DFT results

Formula  Symmetry  Theory  Result
ordered Na₀.₅Li₀.₅TaO₃  P4/mmm  HSE06@PBE  computed smallest direct gap 4.149 eV
ordered GeS₀.₂Se₀.₄Te₀.₄  P1  r2SCAN  volume 25 Å³/atom